We ran r2SCAN+rVV10 on an unsupported 6-cation-layer ZrO2 (101) slab cleaved from the tetragonal P42/nmc phase (Miller indices based on a 3.6 × 3.6 × 5.2 Å unit cell, unpassivated, 2 Ga_Zr + 1 V_O per 45 Å² cell, Ga in the first subsurface cation layer) (remark: not checked against measurements) and found that its mean Δ bond vector, doped vs undoped, in cation layer 1 from the dopant-side face is 0.64 Å, its mean Δ bond vector, doped vs undoped, in cation layer 2 from the dopant-side face is 0.52 Å, its mean Δ bond vector, doped vs undoped, in cation layer 3 from the dopant-side face is 0.17 Å, its mean Δ bond vector, doped vs undoped, in cation layer 4 from the dopant-side face is 0.05 Å, its mean Δ bond vector, doped vs undoped, in cation layer 5 from the dopant-side face is 0.03 Å and its mean Δ bond vector, doped vs undoped, in cation layer 6 from the dopant-side face is 0.06 Å.

We ran r2SCAN+rVV10 on a free-standing (-111) film of 6 cation layers cut from monoclinic (P21/c) Hf0.5Zr0.5O2 (Hf and Zr in alternate planes, bare, doped with 1 Be for Hf and 1 O vacancy per 44 Å² cell, dopants in the middle layers) (remark: not checked against measurements) and found that its average bond-vector distortion on doping, cation layer 1 from the surface, two-face average is 0.02 Å, its average bond-vector distortion on doping, cation layer 2 from the surface, two-face average is 0.06 Å and its average bond-vector distortion on doping, cation layer 3 from the surface, two-face average is 0.32 Å.

We ran r2SCAN+rVV10 on a substrate-free Hf0.5Zr0.5O2 film 6 cation layers thick, cut parallel to the (-111) plane of the monoclinic P21/c crystal (alternating Hf and Zr planes, bare slab, 2 Gd replacing Hf plus 1 O vacancy per 44 Å² in-plane cell, dopants one cation layer below the surface) (remark: not checked against measurements; includes a move of the O vacancy to the surface) and found that its mean Δ bond vector, doped vs undoped, in cation layer 1 from the dopant-side face is 0.80 Å, its mean Δ bond vector, doped vs undoped, in cation layer 2 from the dopant-side face is 0.51 Å, its mean Δ bond vector, doped vs undoped, in cation layer 3 from the dopant-side face is 0.25 Å, its mean Δ bond vector, doped vs undoped, in cation layer 4 from the dopant-side face is 0.12 Å, its mean Δ bond vector, doped vs undoped, in cation layer 5 from the dopant-side face is 0.06 Å and its mean Δ bond vector, doped vs undoped, in cation layer 6 from the dopant-side face is 0.05 Å.

When a substrate-free Hf0.5Zr0.5O2 film 6 cation layers thick, cut parallel to the (001) plane of the monoclinic P21/c crystal (planes alternating Hf and Zr, 2×1 in-plane supercell, unpassivated, 2 La substituting Hf plus 1 O vacancy per 53 Å² surface cell, dopants in the top cation layer at the lower-vacuum-level face of the undoped film) is calculated with r2SCAN+rVV10 (remark: not checked against measurements; includes a lasting rearrangement of the host), the average bond-vector distortion on doping, cation layer 1 counted from the higher-vacuum-level face of the undoped film is 0.01 Å, the average bond-vector distortion on doping, cation layer 2 counted from the higher-vacuum-level face of the undoped film is 0.02 Å, the average bond-vector distortion on doping, cation layer 3 counted from the higher-vacuum-level face of the undoped film is 0.04 Å, the average bond-vector distortion on doping, cation layer 4 counted from the higher-vacuum-level face of the undoped film is 0.08 Å, the average bond-vector distortion on doping, cation layer 5 counted from the higher-vacuum-level face of the undoped film is 0.20 Å and the average bond-vector distortion on doping, cation layer 6 counted from the higher-vacuum-level face of the undoped film is 0.85 Å.

We ran r2SCAN+rVV10 on a free-standing (111) film of 6 cation layers cut from cubic (fluorite, Fm-3m) CeO2 (1×2 cell, bare, doped with 1 Hf for Ce per 102 Å² cell, dopants in the outermost cation layer) (remark: not checked against measurements) and found that its mean Δ bond vector, doped vs undoped, in cation layer 1 from the dopant-side face is 0.09 Å, its mean Δ bond vector, doped vs undoped, in cation layer 2 from the dopant-side face is 0.03 Å, its mean Δ bond vector, doped vs undoped, in cation layer 3 from the dopant-side face is 0.01 Å, its mean Δ bond vector, doped vs undoped, in cation layer 4 from the dopant-side face is 0.00 Å, its mean Δ bond vector, doped vs undoped, in cation layer 5 from the dopant-side face is 0.00 Å and its mean Δ bond vector, doped vs undoped, in cation layer 6 from the dopant-side face is 0.00 Å.

When a substrate-free ZrO2 film 6 cation layers thick, cut parallel to the (-111) plane of the monoclinic P21/c crystal (bare, 1 Ge substituting Zr per 44 Å² of cell area, dopants placed mid-slab) is calculated with r2SCAN+rVV10 (remark: not checked against measurements), the average bond-vector distortion on doping, cation layer 1 from the surface, two-face average is 0.06 Å, the average bond-vector distortion on doping, cation layer 2 from the surface, two-face average is 0.08 Å and the average bond-vector distortion on doping, cation layer 3 from the surface, two-face average is 0.18 Å.

When a substrate-free ZrO2 film 6 cation layers thick, cut parallel to the (-111) plane of the monoclinic P21/c crystal (unpassivated slab, 1 substitutional Ta at Zr and 1 substitutional N at O per 44 Å² in-plane cell, dopants in the second cation plane from the surface) is calculated with r2SCAN+rVV10 (remark: not checked against measurements), the mean Δ bond vector, doped vs undoped, in cation layer 1 from the dopant-side face is 0.07 Å, the mean Δ bond vector, doped vs undoped, in cation layer 2 from the dopant-side face is 0.10 Å, the mean Δ bond vector, doped vs undoped, in cation layer 3 from the dopant-side face is 0.04 Å, the mean Δ bond vector, doped vs undoped, in cation layer 4 from the dopant-side face is 0.02 Å, the mean Δ bond vector, doped vs undoped, in cation layer 5 from the dopant-side face is 0.01 Å and the mean Δ bond vector, doped vs undoped, in cation layer 6 from the dopant-side face is 0.00 Å.

When an unsupported w-GaN(0001) film (P6_3mc, 7 cation layers) (2×2 supercell, 3 OH⁻ added on the face P points toward and 3 H⁺ on the opposite face, 1 substitutional In_Ga per 35 Å² in the middle layers) is calculated with r2SCAN+rVV10 (remark: not checked against measurements), the mean bond-vector displacement upon doping in cation plane 1, counted from the positive polarization face is 0.01 Å, the mean bond-vector displacement upon doping in cation plane 2, counted from the positive polarization face is 0.02 Å, the mean bond-vector displacement upon doping in cation plane 3, counted from the positive polarization face is 0.05 Å, the mean bond-vector displacement upon doping in cation plane 4, counted from the positive polarization face is 0.09 Å, the mean bond-vector displacement upon doping in cation plane 5, counted from the positive polarization face is 0.04 Å and the mean bond-vector displacement upon doping in cation plane 6, counted from the positive polarization face is 0.01 Å.

We ran r2SCAN+rVV10 on a substrate-free HfO2 film 6 cation layers thick, cut parallel to the (-111) plane of the monoclinic P21/c crystal (2 Hf of the second cation layer replaced by Nd, with 1 O vacancy, per 44 Å² cell, no adsorbates) (remark: not checked against measurements; includes a move of the O vacancy to the surface) and found that its mean Δ bond vector, doped vs undoped, in cation layer 1 from the dopant-side face is 0.80 Å, its mean Δ bond vector, doped vs undoped, in cation layer 2 from the dopant-side face is 0.61 Å, its mean Δ bond vector, doped vs undoped, in cation layer 3 from the dopant-side face is 0.20 Å, its mean Δ bond vector, doped vs undoped, in cation layer 4 from the dopant-side face is 0.09 Å, its mean Δ bond vector, doped vs undoped, in cation layer 5 from the dopant-side face is 0.04 Å and its mean Δ bond vector, doped vs undoped, in cation layer 6 from the dopant-side face is 0.03 Å.

We ran r2SCAN+rVV10 on an unsupported 6-cation-layer (001) slab cleaved from ferroelectric o-HfO2 (Pca21) (polar c axis, 1×2 cell, 2 OH⁻ on the P+ face, 2 H⁺ on the P− face and 1 Si_Hf per 52 Å², Si in the P+ surface cation layer) (remark: not checked against measurements) and found that its mean bond-vector displacement upon doping in cation plane 1, counted from the positive polarization face is 0.20 Å, its mean bond-vector displacement upon doping in cation plane 2, counted from the positive polarization face is 0.09 Å, its mean bond-vector displacement upon doping in cation plane 3, counted from the positive polarization face is 0.03 Å, its mean bond-vector displacement upon doping in cation plane 4, counted from the positive polarization face is 0.01 Å, its mean bond-vector displacement upon doping in cation plane 5, counted from the positive polarization face is 0.00 Å and its mean bond-vector displacement upon doping in cation plane 6, counted from the positive polarization face is 0.00 Å.

When a substrate-free ZrO2 film 6 cation layers thick, cut parallel to the (001) plane of the monoclinic P21/c crystal ((2×1) slab cell, clean, 2 Sc-for-Zr substitution and 1 V_O per 54 Å² surface unit cell, dopants in the surface cation plane) is calculated with r2SCAN+rVV10 (remark: not checked against measurements), the mean Δ bond vector, doped vs undoped, in cation layer 1 from the dopant-side face is 0.45 Å, the mean Δ bond vector, doped vs undoped, in cation layer 2 from the dopant-side face is 0.18 Å, the mean Δ bond vector, doped vs undoped, in cation layer 3 from the dopant-side face is 0.06 Å, the mean Δ bond vector, doped vs undoped, in cation layer 4 from the dopant-side face is 0.02 Å, the mean Δ bond vector, doped vs undoped, in cation layer 5 from the dopant-side face is 0.02 Å and the mean Δ bond vector, doped vs undoped, in cation layer 6 from the dopant-side face is 0.01 Å.

We ran r2SCAN+rVV10 on a substrate-free ZrO2 film 6 cation layers thick, cut parallel to the (001) plane of the monoclinic P21/c crystal (1 Zn_Zr and 1 V_O in a bare 2×1 cell of 54 Å², dopants in the first subsurface cation layer) (remark: not checked against measurements) and found that its mean Δ bond vector, doped vs undoped, in cation layer 1 from the dopant-side face is 0.53 Å, its mean Δ bond vector, doped vs undoped, in cation layer 2 from the dopant-side face is 0.63 Å, its mean Δ bond vector, doped vs undoped, in cation layer 3 from the dopant-side face is 0.11 Å, its mean Δ bond vector, doped vs undoped, in cation layer 4 from the dopant-side face is 0.04 Å, its mean Δ bond vector, doped vs undoped, in cation layer 5 from the dopant-side face is 0.02 Å and its mean Δ bond vector, doped vs undoped, in cation layer 6 from the dopant-side face is 0.01 Å.

We ran r2SCAN+rVV10 on a substrate-free GeO2 film (tetragonal rutile, P42/mnm) with (110) orientation and 6 layers of cations ((2×1) slab cell, clean, 2 La-for-Ge substitution and 1 V_O per 36 Å² surface unit cell, dopants in the surface cation plane) (remark: not checked against measurements) and found that its mean Δ bond vector, doped vs undoped, in cation layer 1 from the dopant-side face is 1.39 Å, its mean Δ bond vector, doped vs undoped, in cation layer 2 from the dopant-side face is 0.10 Å, its mean Δ bond vector, doped vs undoped, in cation layer 3 from the dopant-side face is 0.03 Å, its mean Δ bond vector, doped vs undoped, in cation layer 4 from the dopant-side face is 0.01 Å, its mean Δ bond vector, doped vs undoped, in cation layer 5 from the dopant-side face is 0.01 Å and its mean Δ bond vector, doped vs undoped, in cation layer 6 from the dopant-side face is 0.00 Å.

When a substrate-free ZrO2 film 6 cation layers thick, cut parallel to the (-111) plane of the monoclinic P21/c crystal (2 Zr replaced by Lu in the middle of the film, with 1 O vacancy, per 44 Å² cell, no adsorbates) is calculated with r2SCAN+rVV10 (remark: not checked against measurements), the average bond-vector distortion on doping, cation layer 1 from the surface, two-face average is 0.06 Å, the average bond-vector distortion on doping, cation layer 2 from the surface, two-face average is 0.08 Å and the average bond-vector distortion on doping, cation layer 3 from the surface, two-face average is 0.28 Å.

We ran r2SCAN+rVV10 on a free-standing (101) film of 6 cation layers cut from anatase (I41/amd) TiO2 (2×1 cell, bare, doped with 1 Zn for Ti and 1 O vacancy per 39 Å² cell, dopants in the second cation layer) (remark: not checked against measurements) and found that its mean Δ bond vector, doped vs undoped, in cation layer 1 from the dopant-side face is 0.28 Å, its mean Δ bond vector, doped vs undoped, in cation layer 2 from the dopant-side face is 0.35 Å, its mean Δ bond vector, doped vs undoped, in cation layer 3 from the dopant-side face is 0.09 Å, its mean Δ bond vector, doped vs undoped, in cation layer 4 from the dopant-side face is 0.04 Å, its mean Δ bond vector, doped vs undoped, in cation layer 5 from the dopant-side face is 0.02 Å and its mean Δ bond vector, doped vs undoped, in cation layer 6 from the dopant-side face is 0.01 Å.

We ran r2SCAN+rVV10 on an unsupported w-ZnO(10-10) film (P6_3mc, 6 cation layers) (2×1 cell, bare faces, 1 gallium in place of zinc and 1 nitrogen in place of oxygen per 34 Å² cell, dopants in the first cation layer from the surface) (remark: not checked against measurements) and found that its mean Δ bond vector, doped vs undoped, in cation layer 1 from the dopant-side face is 0.09 Å, its mean Δ bond vector, doped vs undoped, in cation layer 2 from the dopant-side face is 0.04 Å, its mean Δ bond vector, doped vs undoped, in cation layer 3 from the dopant-side face is 0.01 Å, its mean Δ bond vector, doped vs undoped, in cation layer 4 from the dopant-side face is 0.00 Å, its mean Δ bond vector, doped vs undoped, in cation layer 5 from the dopant-side face is 0.00 Å and its mean Δ bond vector, doped vs undoped, in cation layer 6 from the dopant-side face is 0.00 Å.

We ran r2SCAN+rVV10 on an unsupported 6-cation-layer (001) slab cleaved from ferroelectric o-HfO2 (Pca21) (polar axis c, 1 by 2 cell, positive face plus 2 OH⁻, negative face plus 2 H⁺, Zr for Hf (1) per 52 Å² cell, middle-layer dopants) (remark: not checked against measurements) and found that its mean bond-vector displacement upon doping in cation plane 1, counted from the positive polarization face is 0.00 Å, its mean bond-vector displacement upon doping in cation plane 2, counted from the positive polarization face is 0.01 Å, its mean bond-vector displacement upon doping in cation plane 3, counted from the positive polarization face is 0.01 Å, its mean bond-vector displacement upon doping in cation plane 4, counted from the positive polarization face is 0.01 Å, its mean bond-vector displacement upon doping in cation plane 5, counted from the positive polarization face is 0.00 Å and its mean bond-vector displacement upon doping in cation plane 6, counted from the positive polarization face is 0.00 Å.

When a free-standing (101) film of 6 cation layers cut from tetragonal (P42/nmc) HfO2 (indexed on a 3.6 × 3.6 × 5.2 Å cell, bare, doped with 1 Ta for Hf and 1 N for O per 45 Å² cell, dopants in the outermost cation layer) is calculated with r2SCAN+rVV10 (remark: not checked against measurements; the doped film is only metastable), the mean Δ bond vector, doped vs undoped, in cation layer 1 from the dopant-side face is 0.51 Å, the mean Δ bond vector, doped vs undoped, in cation layer 2 from the dopant-side face is 0.31 Å, the mean Δ bond vector, doped vs undoped, in cation layer 3 from the dopant-side face is 0.13 Å, the mean Δ bond vector, doped vs undoped, in cation layer 4 from the dopant-side face is 0.04 Å, the mean Δ bond vector, doped vs undoped, in cation layer 5 from the dopant-side face is 0.01 Å and the mean Δ bond vector, doped vs undoped, in cation layer 6 from the dopant-side face is 0.01 Å.

We ran r2SCAN+rVV10 on an unsupported 6-cation-layer Hf0.5Zr0.5O2 (101) slab cleaved from the tetragonal P42/nmc phase (indexed on a 3.6 × 3.6 × 5.2 Å cell, Hf and Zr in alternate planes, with 2 H2O taken up on each face, doped with 1 Sr for Hf and 1 O vacancy per 45 Å² cell, dopants in the second cation layer at the face with the higher vacuum level before doping) (remark: not checked against measurements; includes a lasting rearrangement of the host; sensitive to the arrangement of H) and found that its average bond-vector distortion on doping, cation layer 1 counted from the higher-vacuum-level face of the undoped film is 0.66 Å, its average bond-vector distortion on doping, cation layer 2 counted from the higher-vacuum-level face of the undoped film is 0.53 Å, its average bond-vector distortion on doping, cation layer 3 counted from the higher-vacuum-level face of the undoped film is 0.22 Å, its average bond-vector distortion on doping, cation layer 4 counted from the higher-vacuum-level face of the undoped film is 0.08 Å, its average bond-vector distortion on doping, cation layer 5 counted from the higher-vacuum-level face of the undoped film is 0.04 Å and its average bond-vector distortion on doping, cation layer 6 counted from the higher-vacuum-level face of the undoped film is 0.02 Å.

When a free-standing β-Ga2O3 (100) slab (C2/m phase) with 6 cation layers (2×1 periodicity, unpassivated, In substituted for Ga at 1 per 35 Å² cell in cation layer 2 from the surface, orientation indexed to a = 12.2 Å, b = 3.0 Å, c = 5.8 Å) is calculated with r2SCAN+rVV10 (remark: not checked against measurements), the mean Δ bond vector, doped vs undoped, in cation layer 1 from the dopant-side face is 0.04 Å, the mean Δ bond vector, doped vs undoped, in cation layer 2 from the dopant-side face is 0.11 Å, the mean Δ bond vector, doped vs undoped, in cation layer 3 from the dopant-side face is 0.04 Å, the mean Δ bond vector, doped vs undoped, in cation layer 4 from the dopant-side face is 0.00 Å, the mean Δ bond vector, doped vs undoped, in cation layer 5 from the dopant-side face is 0.00 Å and the mean Δ bond vector, doped vs undoped, in cation layer 6 from the dopant-side face is 0.00 Å.

We ran r2SCAN+rVV10 on a substrate-free HfO2 film 6 cation layers thick, cut parallel to the (-111) plane of the monoclinic P21/c crystal (with 2 H2O taken up on each face, doped with 1 Al for Hf and 1 interstitial H per 44 Å² cell, dopants in the outermost cation layer) (remark: not checked against measurements) and found that its mean Δ bond vector, doped vs undoped, in cation layer 1 from the dopant-side face is 0.30 Å, its mean Δ bond vector, doped vs undoped, in cation layer 2 from the dopant-side face is 0.04 Å, its mean Δ bond vector, doped vs undoped, in cation layer 3 from the dopant-side face is 0.01 Å, its mean Δ bond vector, doped vs undoped, in cation layer 4 from the dopant-side face is 0.01 Å, its mean Δ bond vector, doped vs undoped, in cation layer 5 from the dopant-side face is 0.00 Å and its mean Δ bond vector, doped vs undoped, in cation layer 6 from the dopant-side face is 0.00 Å.

We ran r2SCAN+rVV10 on the 6-cation-layer CeO2(111) slab (fluorite, Fm-3m) in vacuum (1 Zr_Ce in a bare 1×2 cell of 102 Å², dopants in the first cation layer) (remark: not checked against measurements) and found that its mean Δ bond vector, doped vs undoped, in cation layer 1 from the dopant-side face is 0.08 Å, its mean Δ bond vector, doped vs undoped, in cation layer 2 from the dopant-side face is 0.03 Å, its mean Δ bond vector, doped vs undoped, in cation layer 3 from the dopant-side face is 0.01 Å, its mean Δ bond vector, doped vs undoped, in cation layer 4 from the dopant-side face is 0.00 Å, its mean Δ bond vector, doped vs undoped, in cation layer 5 from the dopant-side face is 0.00 Å and its mean Δ bond vector, doped vs undoped, in cation layer 6 from the dopant-side face is 0.00 Å.

When the 7-cation-layer α-Al2O3(0001) slab (corundum, R-3c) in vacuum (Miller-indexed on a 4.8 × 4.8 × 13.0 Å cell, 2×2 surface supercell, no adsorbates, 1 Sc replacing Al per 78 Å² cell in the outermost cation layer) is calculated with r2SCAN+rVV10 (remark: not checked against measurements), the mean Δ bond vector, doped vs undoped, in cation layer 1 from the dopant-side face is 0.10 Å, the mean Δ bond vector, doped vs undoped, in cation layer 2 from the dopant-side face is 0.02 Å, the mean Δ bond vector, doped vs undoped, in cation layer 3 from the dopant-side face is 0.01 Å, the mean Δ bond vector, doped vs undoped, in cation layer 4 from the dopant-side face is 0.01 Å, the mean Δ bond vector, doped vs undoped, in cation layer 5 from the dopant-side face is 0.00 Å and the mean Δ bond vector, doped vs undoped, in cation layer 6 from the dopant-side face is 0.00 Å.